Calculated properties

We ran HSE06 ΔSCF on r2SCAN+rVV10 geometries on a C atom (in C3H7AlO; bonded to H, O and 2 C) of the adsorbed product of the step O-AlMe(OiPr)* + H → O-Al(OiPr)* + CH4 (earlier: AlMe2(OiPr) monomer binds at O-H and loses Me as CH4) on α-cristobalite SiO₂(101) slab with single (Q3) silanols at a coverage of 4.9 nm⁻² (at a coverage of 0.61/nm²) (remark: its lab check passed, but had no case like this; the product may have lower forms) and found that its C 1s core-level binding energy (CLBE, from the surface's pre-adsorption vacuum level, aligned to one measured peak) is 291.81 eV.